AM05 predicts that NbBr5 (P-1) (remark: it relaxed far from the starting structure) has a lattice constant a of 10.852 Å, a lattice constant b of 11.328 Å, a lattice constant c of 14.140 Å, a cell angle α of 112.49 degrees, a cell angle β of 91.28 degrees and a cell angle γ of 117.45 degrees. DFT-PBE gives PbCuAsS3 (Pmn21) (remark: of the electrons alone, at long wavelengths) a refractive index of 3.04 and a birefringence of 0.117.